Within harmonic transition-state theory on optB88-vdW//rev-vdW-DF2, the reaction Ir(CH2CHCH2)(CO)3* → Ir(CH2CHCH)(CO)3* + H* on Ir(211) precovered with 2.2 CH2CHCH2 per nm² (1.82 nm² cell) (remark: the same calculation in rev-vdW-DF2 missed its lab check on clean surfaces' barriers; may be too fast, as any rise to the separated fragments isn't counted) is found to have a log10 of the probability of reaction per impinging gas molecule at 300 °C, provided the layer does not block it of 0.0. Within harmonic transition-state theory on r2SCAN+rVV10//rev-vdW-DF2, the reaction N2H4* → 2 NH2* on Ru(0001) precovered with 2.9 tmm per nm² (1.02 nm² cell, tmm: trimethylenemethane) (remark: the same calculation in rev-vdW-DF2 missed its lab check on clean surfaces' barriers; any barrier to entering the layer is left out) is found to have a log10 of the probability of reaction per impinging gas molecule at 300 °C, provided the layer does not block it of -0.9.